DFT results

cubic HfC (Fm-3m), iridium diffusion by exchange with a vacancy, on Hf's site, paired with a vacancy of Hf by RPBE on r2SCAN geometries (remark: not checked against measurements; activation energies built on it missed their lab check) -> migration barrier (in all three dimensions) 5.25 eV, top of the highest hop in which the guest moves (above the lowest guest-vacancy pair) 4.38 eV
clean Mo(110) surface, band of the umbrella of CH3 bonded to C (mixed with the antisymmetric deformation of CH3 bonded to C; the lower in wavenumber of 2 such; one mode per cell) at the reacting site before the step Et* → CH2=CH2* + H* (earlier: Et is adsorbed alone), 1.1 nm² cell by rev-vdW-DF2 (remark: not checked against measurements) -> infrared intensity (per cell, field normal to the surface) 3.7 km/mol
amorphous gallium zinc oxide with an atomic Ga:Zn ratio of 1:5, Zn atom (bonded to 4 O at 1.98 to 2.04 Å) (the higher in coupling of 2 such), defect-free, quenched sample 6 by r2SCAN with semicore states (remark: such values missed their lab check; a learned potential made the glass) -> quadrupole coupling C_Q of ⁶⁷Zn 38.6 MHz
saddle point for the gas-phase In(CH3)3 + F → In(CH2)(CH3)2 + HF abstraction reaction, doublet path by ωB97X-D3(BJ) -> C-H distance (breaking bond) 1.47 Å, C-H Mayer bond order (breaking bond) 0.44, F-H distance (forming bond) 1.12 Å, F-H Mayer bond order (forming bond) 0.53
cubic InP (F-43m), indium on the phosphorus sublattice at the P-core 90° Shockley partial dislocation, Burgers vector 1/6⟨112⟩, line along ⟨110⟩, glide plane (111), core structure: glide set, with the double-period reconstruction, one defect per 16.7 Å of line by r2SCAN (remark: this method missed its lab check in Si) -> binding energy to the dislocation (positive if they attract, Fermi level at mid-gap, charge 0 at the core and +1 in the bulk) 2.05 eV, binding energy to the dislocation (positive if they attract, charge 0) 2.03 eV, binding energy to the dislocation (positive if they attract, charge -1) 2.12 eV, binding energy to the dislocation (positive if they attract, charge -2) 2.31 eV
diamond cubic Si (Fd-3m), interstitial C, net spin 1 μB at charge +1 and 0 μB at charge 0 by r2SCAN + one-dimensional multiphonon theory with HSE06 coupling (remark: from an extrapolated curve; other routes probably dominate; such values missed their lab check badly, and real capture can be far faster) -> direct multiphonon capture cross-section at 300 K (hole capture at charge 0) 6.8e-15 cm²
Nb(CH3)3Cl2 + NH2 → Nb(CH2)(CH3)2Cl2 + NH3 (abstraction, gas phase) by ωB97X-D3(BJ) -> activation entropy at 298 K and 1 bar (from separated reactants, doublet path) -130.1 J/(mol K), zero-point contribution to the activation enthalpy (from separated reactants, doublet path) -0.5 kJ/mol
the aqueous conversion of [Sn(NH3)(OH)(H2O)2]⁺ (distorted seesaw, singlet) to [Sn(NH3)(OH)(H2O)]⁺ (trigonal pyramidal, singlet), balanced by liquid water by r2SCAN-D4/SMD//B3LYP-D4 with no outer waters (remark: not checked against measurements) -> standard Gibbs energy change at 25 °C 7.6 kJ/mol